crystal & space group & system & functional & remark & result & experiment \\
\hline
GeS$_{2}$Sc$_{3}$ & - & thin (001)-oriented layer, approximately 11 Å thick, {110} in cubic notation & HSE12s & - & electronic density of states near the Fermi level (within about 0.2 eV) 0.360 states/eV per atom & - \\
orthorhombic Ag$_{4}$CaGe$_{3}$ScSr & No. 24 & - & GGA-PBEsol & - & calculated band-gap energy 0.00 eV & - \\
orthorhombic ordered Ga$_{0.5}$Al$_{0.5}$As$_{0.5}$Sb$_{0.5}$ & No. 25 & - & SevenNet-l3i5 (machine-learned potential) & - & formation enthalpy -0.28 eV per atom & - \\
trigonal AsGaIn$_{5}$Sb$_{5}$ & No. 156 & Te$_{As}$ center, 1 in every 4 substituted & r²SCAN & - & calculated occupied-unoccupied gap 0.000 eV & - \\
Sc4BiTeS2 & Pmmm & - & vdW-DF-cx & doubtful: it includes the strain energy of another functional's geometry & formation enthalpy -1.40 eV per atom & - \\
rhombohedral AuPt$_{2}$Sn$_{4}$ & No. 166 & (10$\bar{1}$1) face, 11.3 Å slab & BEEF-vdW & doubtful: it includes the strain energy of another functional's geometry & surface energy γ 0.59 J/m² & - \\
tetragonal CoIrMn$_{2}$Rh$_{2}$Si$_{2}$ & No. 115 & - & PET-OMat-S (machine-learned potential) & - & energy of mixing ΔE$_{mix}$ (reference states: MnRhCoSi and MnRhIrSi, both in space group F$\bar{4}$3m) -6.801 meV per atom & - \\
cubic IrTa$_{3}$ & No. 223 & - & BEEF-vdW & - & volume per atom 17.3 Å3/atom & - \\
tetragonal InLa$_{2}$Pd$_{3}$Sn$_{4}$ & No. 115 & V$_{Sn}$ (q = 0) center (site 2 of 3), 30-atom supercell, referenced to the pure elements & AM05 & doubtful: it includes the strain energy of another functional's geometry & ΔE$_{f}$ 2.29 eV & - \\
triclinic ordered Sn$_{0.25}$Ge$_{0.5}$Si$_{0.25}$Se$_{1.75}$S$_{0.25}$ & No. 1 & - & HSE & - & average distance from S to its 2 nearest neighbors 2.279 Å & - \\
orthorhombic AlAu$_{2}$Ca & No. 62 & - & vdW-DF2 & doubtful: it includes the strain energy of another functional's geometry & formation enthalpy -0.74 eV per atom & - \\
monoclinic Ga$_{2}$SeTe$_{2}$ & No. 9 & (010) face, 10.5 Å slab & r²SCAN & - & surface energy γ 0.49 J/m² & - \\
Ga2Te5 & Cmc21 & sheet, 1 layer & r²SCAN+D3(BJ) & - & cleavage energy 0.30 J/m² & - \\
hexagonal BLaPd$_{4}$ & No. 191 & V$_{Pd}$ (q = 0) center (6-fold site), 36-atom supercell, referenced to the pure elements & r²SCAN+SOC & doubtful: it includes the strain energy of another functional's geometry & ΔE$_{f}$ 1.55 eV & - \\
tetragonal Cd$_{3}$Se$_{2}$Te & No. 119 & Cd$_{i}$ (q = 0) center, 30-atom supercell, referenced to the pure elements & MACE-MPA-0 (machine-learned potential) & - & ΔE$_{f}$ 1.48 eV & - \\
rhombohedral InS$_{6}$Ti$_{3}$ & No. 148 & V$_{Ti}$ (q = 0) center (site 1 of 2), 40-atom supercell, referenced to the pure elements & PET-MAD-S 1.6 (machine-learned potential) & - & ΔE$_{f}$ 4.98 eV & - \\
Ca2AgN & Cmcm & (001) surface, 9.8 Å film & HSE & - & vacuum work function 2.64 eV & - \\
monoclinic AlCu$_{4}$ & No. 11 & (100) face, 8.4 Å slab & HSE & - & calculated band-gap energy 0.00 eV & - \\
monoclinic Ba$_{8}$Pd$_{2}$Pt$_{3}$ & No. 12 & Pd$_{Pt}$ (q = 0) center (site 2 of 2), 26 atoms/cell & r²SCAN & - & average displacement of first-nearest-neighbor atoms away from the defect site 0.034 Å; maximum host-atom displacement 0.038 Å & - \\
orthorhombic perovskite O$_{3}$ScY & - & (001) face, 5.4 Å slab & HSE12 & doubtful: it includes the strain energy of another functional's geometry & surface energy γ 1.50 J/m² & - \\
orthorhombic AlCaPt & No. 57 & (010) face, 7.5 Å slab & GGA-PBEsol & doubtful & electronic density of states near the Fermi level (within about 0.2 eV) 0.456 states/eV per atom & - \\
monoclinic ordered Al$_{2}$Se$_{0.5}$S$_{2.5}$ & No. 8 & - & PET-OMat-S+D3(BJ) (machine-learned potential) & - & formation enthalpy -1.10 eV per atom & - \\
triclinic BaCd$_{2}$Cs$_{2}$Te$_{4}$ & No. 2 & Se$_{Te}$ center (3-fold site), 1 in every 12 substituted & r²SCAN & - & substitution energy -0.24 eV & - \\
tetragonal FePt$_{3}$ & No. 123 & - & PBEsol+DMFT & - & maximum dynamically screened moment of a d shell in the paramagnetic state 2.913 μB; maximum instantaneous local moment of a d shell 3.053 μB & - \\
monoclinic Li$_{2}$PbS$_{2}$Se$_{2}$Sn & No. 5 & V$_{S}$ (q = 0) center, 32-atom supercell, referenced to the pure elements & PET-OMAD-S (machine-learned potential) & - & ΔE$_{f}$ 1.36 eV & - \\
tetragonal Mg$_{5}$O$_{6}$Zn & No. 115 & (110) face, 4.0 Å slab & r²SCAN & - & ionization potential 4.68 eV & - \\
CrCoTe2Br2 & P-1 & - & r²SCAN+rVV10 & - & net magnetic moment μ 0.50 μ_B/atom & - \\
monoclinic F$_{4}$IrO$_{2}$Rb$_{2}$ & No. 12 & (110) face, 15.5 Å slab & LDA & doubtful: it includes the strain energy of another functional's geometry & surface energy γ 0.37 J/m² & - \\
FeSi & Pm-3m & - & HSE & doubtful: it includes the strain energy of another functional's geometry & formation enthalpy 0.01 eV per atom & FeSi (P213): formation enthalpy -78.9 kJ/mol (298 K) \\
Ta2Ga & I4/mmm & - & N12 & - & calculated band-gap energy 0.00 eV & - \\
rhombohedral Ca$_{2}$RuZn$_{3}$ & No. 166 & Zr$_{Ca}$ center, 1 in every 8 substituted & GGA-PBEsol & - & electronic density of states near the Fermi level (within about 0.4 eV) 0.539 states/eV per atom & - \\
hexagonal CW & No. 187 & Lu$_{W}$ center, 1 in every 18 substituted & rev-vdW-DF2 & doubtful: it includes the strain energy of another functional's geometry & substitution energy 2.84 eV & - \\